- spinel Fe2CdO4 (Fd-3m): DFT (PBE) (remark: doubtful) net magnetic moment μ 1.4 μ_B/atom
- (001) cubic MnSe2 surface (Pa-3), 5.8 Å film: DFT (LDA) (remark: not the ground state) net magnetic moment μ 1.0 μ_B/atom